| crystal | case | theory | remark | Ta 4f7/2 core-electron binding energy (CEBE) from E_F on a scale anchored to one measured line [eV] |
|---|---|---|---|---|
| clean c-TaN(100) with a distorted structure | surface Ta atom (bonded to 5 N, and to C of the adsorbate; 0.7 Å below the adsorbate-free surface's top heavy atom) beside reacted hexafluorobutadiene (split into C4F2 (on N and Ta) and 4 × F (on Ta)), at a coverage of 0.65/nm² | PBEsol ΔSCF on r2SCAN+rVV10 geometries | its lab check passed, but had no case like this; the thin slab distorts; the surface is metastable, as it has a lower form; the slab is probably too thin, so it may be 0.4 eV off; its calibration, in a metal, may not carry over; other products may be lower | 23.18 |